According to optB86b-vdW, AlS/HfS2 bilayer with AlS in the GaSe structure on top, parallel, AbC AbbA stacking (sites lettered from the bottom, anions in capitals, strained to a common lattice) (remark: not checked against measurements) has an interlayer separation measured between the facing planes of atoms of 3.037 Å, a Δφ (electrostatic potential in vacuum, above minus below) of 84.9 mV, an in-plane rigid-layer mode frequency of 19.8 1/cm and a LB mode frequency (rigid-layer approximation) of 37.4 1/cm.

At the optB86b-vdW level, a bilayer of BiTeCl (Te-Bi-Cl from the bottom) on BiTeCl (Cl-Bi-Te from the bottom) in AcB CaB stacking (sites lettered from the bottom, anions in capitals) (remark: not checked against measurements; sensitive to the choice of valence shells) shows an interlayer separation measured between the facing planes of atoms of 3.167 Å.

At the DFT (LDA) level, a bilayer of GaSe-type Ga2SSe (S-Ga-Ga-Se from the bottom) on GaSe-type Ga2SSe (Se-Ga-Ga-S from the bottom) in AbbA BccB stacking (sites lettered from the bottom, anions in capitals) (remark: not checked against measurements) shows an interlayer separation measured between the facing planes of atoms of 2.974 Å, a Δφ (electrostatic potential in vacuum, above minus below) of -15.3 mV, an in-plane rigid-layer mode frequency of 16.3 1/cm, a LB mode frequency (rigid-layer approximation) of 27.3 1/cm and an interlayer electrostatic potential difference (top minus bottom, averaged over each layer's atoms) of -17.3 mV.

At the DFT (LDA) level, AP-bilayer AlTe of the GaSe type in AbbA BaaB stacking (sites lettered from the bottom, anions in capitals) (remark: not checked against measurements) shows an interlayer separation measured between the facing planes of atoms of 3.388 Å, an in-plane rigid-layer mode frequency of 13.7 1/cm and a LB mode frequency (rigid-layer approximation) of 25.6 1/cm.

According to optB86b-vdW, a bilayer of GaSe-type GaInTe2 (Te-Ga-In-Te from the bottom) in AbbA BccB stacking (sites lettered from the bottom, anions in capitals) (remark: not checked against measurements; sensitive to the choice of valence shells) has an interlayer separation measured between the facing planes of atoms of 3.294 Å.

At the DFT (LDA) level, a bilayer of MoSiGeN4 (N-Ge-N-Mo-N-Si-N from the bottom) on MoSiGeN4 (N-Si-N-Mo-N-Ge-N from the bottom) in AbBcBbA BaAcAaB stacking (sites lettered from the bottom, anions in capitals) (remark: not checked against measurements) shows an interlayer separation measured between the facing planes of atoms of 2.762 Å, an in-plane rigid-layer mode frequency of 22.1 1/cm and a LB mode frequency (rigid-layer approximation) of 30.3 1/cm.

At the rev-vdW-DF2 level, an α-In2Se3-type In2S3 bilayer with AcBbA BcCaB stacking and the fourfold-coordinated cations of both layers next to the interface (under a vertical pressure of 4 GPa, sites lettered from the bottom, anions in capitals) (remark: not checked against measurements; a layer's own planes slip at some shifts, so it may keep its form only by symmetry) shows an interlayer separation measured between the facing planes of atoms of 2.525 Å, a Δφ (electrostatic potential in vacuum, above minus below) of 23.3 mV, an in-plane rigid-layer mode frequency of 25.9 1/cm, a LB mode frequency (rigid-layer approximation) of 44.1 1/cm and an interlayer electrostatic potential difference (top minus bottom, averaged over each layer's atoms) of 25.6 mV.

At the optB86b-vdW level, AbC AcB-stacked HfSSe on HfS2, with HfSSe ordered Se-Hf-S from the bottom (sites lettered from the bottom, anions in capitals, strained to a common lattice) (remark: not checked against measurements; sensitive to the choice of valence shells) shows an interlayer separation measured between the facing planes of atoms of 3.076 Å.